Calculated properties

A sheet of W2MoS5Se was studied in PW91, where its calculated direct gap Eg,dir equals 1.696 eV. Within HSE06@PBE, ordered LiTa0.5Nb0.5O3 in R-3, no. 148 is found to have a calculated direct gap Eg,dir of 4.842 eV. NaLuS2 in R-3m was studied in GGA-PBE, where its calculated direct gap Eg,dir equals 3.251 eV. β-lithium sulphate was studied in HSE03, where its calculated direct gap Eg,dir equals 7.892 eV.